DFT results

Crystal  Case  Theory  Remark  Energy of the uncleaved crystal above the bulk monoclinic phase (space group P21/c) [meV per cation]
Pca2_1 ZrO₂ (101) slab in vacuum (8 cation layers)  polar axis along c, 3 O replaced by NH on each surface per 37 Å² cell  PBEsol on r2SCAN+rVV10 geometries  not checked against measurements  52.3